1. orthorhombic Sc2Se3 (space group Pnma), biaxially strained by +1.5% in the (001) plane: DFT-PBEsol lowest optical phonon at the zone centre (negative if imaginary) 63.17 cm⁻¹
2. orthorhombic Cd4SrSe2S3 (space group Immm): PET-OMAD-S (machine-learned potential) lowest optical phonon at the zone centre (negative if imaginary) -30.78 cm⁻¹
3. orthorhombic MgCa2Te2S (space group Immm): SevenNet-0 (machine-learned potential) lowest optical phonon at the zone centre (negative if imaginary) -161.8 cm⁻¹
4. rhombohedral GaInMg3O6 (space group R3m): MACE-MPA-0 (machine-learned potential) lowest optical phonon at the zone centre (negative if imaginary) 58.56 cm⁻¹
5. CrB-type VB (space group Cmcm), biaxially strained by +1.2% in the (100) plane: DFT-HSE06 lowest optical phonon at the zone centre (negative if imaginary) 261.6 cm⁻¹
6. tetragonal BiCa2LiO (space group P4/mmm): DFT-PBEsol lowest optical phonon at the zone centre (negative if imaginary) 106.1 cm⁻¹
7. trigonal NbHf3S8 (space group P-3m1): rVV10 lowest optical phonon at the zone centre (negative if imaginary) 60.75 cm⁻¹
8. monoclinic CdCu2GeSe3Te (space group Cm), -0.5% axial strain in the [010] direction: DFT-r2SCAN lowest optical phonon at the zone centre (negative if imaginary) 45.63 cm⁻¹
9. cubic WNb3O8 (space group Pm-3m): SevenNet-l3i5 (machine-learned potential) lowest optical phonon at the zone centre (negative if imaginary) -198.7 cm⁻¹
10. cubic TaNa3S4 (space group P-43m): DFT-PBEsol lowest optical phonon at the zone centre (negative if imaginary) 42.39 cm⁻¹, mean electronic relative permittivity 2.315, mean lattice thermal conductivity at 300 K 0.668 W/(m K), mean lattice thermal conductivity at 300 K with a single isotope of each element 0.667 W/(m K), long-wavelength refractive index (mean over directions) 1.522, birefringence (extraordinary less ordinary index) 0.000
11. hexagonal Cd2Ti (space group P6/mmm): DFT-PBEsol lowest optical phonon at the zone centre (negative if imaginary) 41.71 cm⁻¹
12. chalcopyrite AlAgTe2, under an applied pressure of 2 GPa: DFT-PBEsol lowest optical phonon at the zone centre (negative if imaginary) 26.29 cm⁻¹, mean lattice thermal conductivity at 300 K 1.866 W/(m K), lattice thermal conductivity across the c axis at 300 K 1.944 W/(m K), lattice thermal conductivity along the c axis at 300 K 1.710 W/(m K), mean lattice thermal conductivity at 300 K with a single isotope of each element 1.876 W/(m K)
13. rhombohedral HfSrO3 (space group R-3): DFT-PBEsol lowest optical phonon at the zone centre (negative if imaginary) 113.9 cm⁻¹, mean electronic relative permittivity 3.940, long-wavelength refractive index (mean over directions) 1.985, birefringence (extraordinary less ordinary index) -0.098
14. monoclinic As2Se3 (space group C2/m), -0.5% axial strain in the [010] direction: rVV10 lowest optical phonon at the zone centre (negative if imaginary) 45.00 cm⁻¹
15. GaS (space group C2/m): rVV10 lowest optical phonon at the zone centre (negative if imaginary) 64.13 cm⁻¹
16. SiSbTe3 (space group P21/m): r2SCAN+rVV10 lowest optical phonon at the zone centre (negative if imaginary) 33.47 cm⁻¹
17. hexagonal AlNiZr (space group P63/mmc): PET-OMat-S (machine-learned potential) lowest optical phonon at the zone centre (negative if imaginary) 91.96 cm⁻¹
18. tetragonal ZnHf (space group P4/nmm): DFT-HSE06 lowest optical phonon at the zone centre (negative if imaginary) 106.0 cm⁻¹
19. NaRbZnS2 (space group P3m1): DFT-PBEsol lowest optical phonon at the zone centre (negative if imaginary) 63.16 cm⁻¹
20. trigonal CaSr2O3 (space group P-3m1), +1% biaxial strain parallel to (0001), zero out-of-plane strain: rigid-ion Morse (force field) lowest optical phonon at the zone centre (negative if imaginary) 106.4 cm⁻¹
21. monoclinic VNbB8 (space group C2/m), under an applied pressure of 6 GPa: DFT-r2SCAN lowest optical phonon at the zone centre (negative if imaginary) 236.4 cm⁻¹
22. CdZnSSe (space group P3m1), -2.4% biaxial strain in the (0001) plane: Stillinger-Weber (force field) lowest optical phonon at the zone centre (negative if imaginary) 40.41 cm⁻¹
23. tetragonal Na2GeN2 (space group I4/mmm): DFT-r2SCAN lowest optical phonon at the zone centre (negative if imaginary) 103.3 cm⁻¹
24. tetragonal Ag4I3Br (space group I-42m): GFN1-xTB (tight binding) lowest optical phonon at the zone centre (negative if imaginary) 42.35 cm⁻¹